First-principles data

second transition state in the aqueous cleavage of the B-O bond of [B(OH)3-OSiH3]⁻ (a cluster model of borosilicate glass) by water, 3 further explicit waters, in pure water, dissociative path; at this point: B-O forms by ωB97M-V/SMD//B3LYP-D4 -> IAO net charge q(B) of the central atom 0.91 e, partial charge on the leaving oxygen from intrinsic atomic orbital analysis -1.03 e, Wiberg bond index of the forming B–O bond 0.34